First-principles data

formula  case  theory  lowest As–OH Wiberg bond index  largest Wiberg index between arsenic and any coordinated OH⁻
[As(OH)₃] species in an aqueous medium  trigonal pyramidal, singlet  ωB97M-V/SMD//B3LYP-D4 with no outer waters  0.78  0.80